{"compound": "Sc5Co4Ge", "space_group": "P4/mmm, no. 123", "method": "r2SCAN", "computed bandgap energy [eV]": 0.0}
{"compound": "Mo3Co3Ag", "space_group": "R3m, no. 160", "system": "at 8 GPa", "method": "r2SCAN", "computed bandgap energy [eV]": 0.0}
{"compound": "FeNi3", "space_group": "I4/mmm", "method": "HSE03", "computed bandgap energy [eV]": 0.0}
{"compound": "Pt2NiZn", "space_group": "I4/mmm, no. 139", "system": "spins alternating (110) planes", "method": "HISS", "computed bandgap energy [eV]": 0.0}
{"compound": "SnMo3Se3Te5", "space_group": "P3m1, no. 156", "method": "HSEsol", "computed bandgap energy [eV]": 0.0}
{"compound": "Ga2IBr", "space_group": "C2/m, no. 12", "method": "HSE06+D3(BJ)", "computed bandgap energy [eV]": 1.2}
{"compound": "SrLa2ZrO6", "space_group": "R-3", "method": "HSE06", "computed bandgap energy [eV]": 5.5}
{"compound": "fcc indium", "method": "HSE06", "computed bandgap energy [eV]": 0.0, "observed": "In (phase not stated): band gap = 0 eV (a metal, no gap)"}
{"compound": "BaSiO3", "space_group": "Pm-3m", "system": "on the lattice of SrSiO3", "method": "HSE06", "computed bandgap energy [eV]": 4.6}
{"compound": "CaSiBr6", "space_group": "R-3, no. 148", "method": "r2SCAN", "computed bandgap energy [eV]": 2.5}
{"compound": "In2Bi2Se5", "space_group": "P-3m1, no. 164", "method": "LDA", "computed bandgap energy [eV]": 0.0}
{"compound": "AcLaTl2Te3Se", "space_group": "C2/m", "system": "Cm order with 42% unlike pairs", "method": "B3LYP", "computed bandgap energy [eV]": 2.4}
{"compound": "Tl2SeCl4Br2", "space_group": "I4/mmm, no. 139", "system": "+1.5% biaxial strain in the (001) plane", "method": "r2SCAN", "computed bandgap energy [eV]": 2.2}
{"compound": "W4GaGeC2", "space_group": "P-6m2, no. 187", "method": "r2SCAN", "computed bandgap energy [eV]": 0.0}
{"compound": "lithium aluminate (LiAlO2)", "space_group": "P63/mmc, no. 194", "system": "at 4 GPa", "method": "M05-2X", "computed bandgap energy [eV]": 8.8}
{"compound": "Sr2PbSnO", "space_group": "P4/mmm, no. 123", "method": "HSE06", "computed bandgap energy [eV]": 0.0}
{"compound": "CdInAlSe4", "space_group": "I-4, no. 82", "system": "on the lattice of MgInAlSe4", "method": "r2SCAN", "computed bandgap energy [eV]": 1.9}
{"compound": "USn3", "space_group": "P4/mmm, no. 123", "method": "HSE06", "computed bandgap energy [eV]": 0.0, "observed": "USn3 (Pm-3m): band gap = 0 eV (a metal, no gap)"}
{"compound": "Ir4CuNi3", "space_group": "Pmm2, no. 25", "method": "r2SCAN", "computed bandgap energy [eV]": 0.0}
{"compound": "Pd4NiCuGa2", "space_group": "P4/mmm, no. 123", "method": "HSEsol", "computed bandgap energy [eV]": 0.0}
{"compound": "CsAuTeSe2", "space_group": "C2/c", "method": "HSE12", "computed bandgap energy [eV]": 2.3}
{"compound": "Pb7STe6", "space_group": "R-3m, no. 166", "system": "at 4 GPa", "method": "r2SCAN", "computed bandgap energy [eV]": 0.8}
{"compound": "C6H4BBrO2", "space_group": "C2/c, no. 15", "system": "-0.75% biaxial strain in the (001) plane", "method": "HSE06+D3", "computed bandgap energy [eV]": 4.8}
{"compound": "Sc2MnNi", "space_group": "P4/mmm", "method": "BEEF-vdW", "computed bandgap energy [eV]": 0.0}
{"compound": "CsClF2", "space_group": "P63/mmc, no. 194", "method": "PBEsol", "computed bandgap energy [eV]": 3.5}
{"compound": "Al3BAs4", "space_group": "Cm, no. 8", "method": "HSE06", "computed bandgap energy [eV]": 1.5}
{"compound": "NaCd2InS4", "space_group": "Fmm2", "method": "MVS", "computed bandgap energy [eV]": 2.7}
{"compound": "sulfur dioxide (SO2)", "space_group": "Aea2, no. 41", "method": "B1WC", "computed bandgap energy [eV]": 4.4}
{"compound": "ErLi2Au3", "space_group": "P4/mmm, no. 123", "method": "MS-B86bl", "remark": "not the ground state; doubtful: the cell isn't fully relaxed", "computed bandgap energy [eV]": 0.0}
{"compound": "LaCr2Ga2", "space_group": "I4/mmm, no. 139", "method": "PBEsol+DMFT", "computed bandgap energy [eV]": 0.0}
{"compound": "Al2NbVO8", "space_group": "Pmma", "system": "+2.4% biaxial strain in the (001) plane, other dimensions held", "method": "HSE06", "computed bandgap energy [eV]": 4.5}
{"compound": "CN6O", "space_group": "Pnma, no. 62", "system": "at 4 GPa", "method": "rVV10", "computed bandgap energy [eV]": 3.3}